Computed values

HISS run on interstitial H near the interface of amorphous SiO2 on amorphous InGaZnO4, 5.3 Å into the amorphous InGaZnO4 from interface 1, bonded to 1 O at charge +1, bonded to 1 Ga at charge -1 (remark: one site in one model; one charge is only metastable; the glass itself may hold the carrier; the same calculation in HSE06 missed its lab check) finished: trap energy ET − EV for the +1/-1 transition, with respect to the a-InGaZnO4 valence band = 4.10 eV
DFT-r2SCAN run on V_O near the a-Al2O3/a-InGaZnO4 interface, 1.6 Å into the amorphous InGaZnO4 from interface 2 (remark: one site in one model; a metastable level in HSE06; the glass itself may hold the carrier; includes a wider rearrangement of the stack; the same calculation in HSE06 missed its lab check) finished: trap energy ET − EV for the +1/0 transition, with respect to the a-InGaZnO4 valence band = 1.41 eV